DFT results

HfGeO4 [I41/a], neutral O interstitial, 24-atom cell, from the pure elements
functional: DFT (PBEsol)
remark: doubtful: it includes the strain energy of another functional's geometry
formation energy: 1.96 eV